Simulation summary

In6N4PAs (P3m1) was studied in N12, where its C44 equals 31.19 GPa, its Poisson's ratio (Voigt–Reuss–Hill average) equals 0.324, its theoretical Vickers hardness (Hv, empirical model) equals 5.562 GPa, its longitudinal sound speed in the polycrystalline material equals 4.730 km s⁻¹, its polycrystalline transverse sound velocity equals 2.412 km s⁻¹ and its θD^el equals 303.7 K.
Within PET-MAD-S 1.6 (machine-learned potential), GaAl2B2P5 (R3m) is found to have a C44 of 60.48 GPa, a Poisson's ratio (Voigt–Reuss–Hill average) of 0.229, a theoretical Vickers hardness (Hv, empirical model) of 10.36 GPa, a longitudinal sound speed in the polycrystalline material of 8.103 km s⁻¹, a polycrystalline transverse sound velocity of 4.806 km s⁻¹ and a θD^el of 619.0 K.
Within SevenNet-l3i5 (machine-learned potential), ScB4N5 (I-4) is found to have a C44 of 140.3 GPa, a Poisson's ratio (Voigt–Reuss–Hill average) of 0.285, a longitudinal sound speed in the polycrystalline material of 10.84 km s⁻¹, a polycrystalline transverse sound velocity of 5.944 km s⁻¹ and a θD^el of 1029 K.
Within PET-OMAD-S (machine-learned potential), Cd2MgSSe2 (P-3m1) is found to have a C44 of 37.01 GPa, a Poisson's ratio (Voigt–Reuss–Hill average) of 0.285, a longitudinal sound speed in the polycrystalline material of 4.423 km s⁻¹, a polycrystalline transverse sound velocity of 2.426 km s⁻¹ and a θD^el of 292.8 K.
diphosphorus triselenide (P-3m1) was studied in MACE-MPA-0+D3(BJ) (machine-learned potential), where its C44 equals 16.61 GPa and its Poisson's ratio (Voigt–Reuss–Hill average) equals 0.316.
strontium aluminum niobate (P4/mmm) was studied in SevenNet-l3i5+D3(BJ) (machine-learned potential), where its C44 equals 98.52 GPa, its Poisson's ratio (Voigt–Reuss–Hill average) equals 0.252, its longitudinal sound speed in the polycrystalline material equals 7.543 km s⁻¹, its polycrystalline transverse sound velocity equals 4.342 km s⁻¹ and its θD^el equals 622.6 K.
Within EAM (force field), WTiCo8Al2 (P3m1) is found to have a C44 of 40.70 GPa, a Poisson's ratio (Voigt–Reuss–Hill average) of 0.342, a longitudinal sound speed in the polycrystalline material of 5.318 km s⁻¹, a polycrystalline transverse sound velocity of 2.607 km s⁻¹ and a θD^el of 369.3 K.
HfAuGa (P-62m) was studied in MACE-MPA-0 (machine-learned potential), where its C44 equals 64.12 GPa, its Poisson's ratio (Voigt–Reuss–Hill average) equals 0.353, its longitudinal sound speed in the polycrystalline material equals 3.848 km s⁻¹, its polycrystalline transverse sound velocity equals 1.835 km s⁻¹ and its θD^el equals 233.5 K.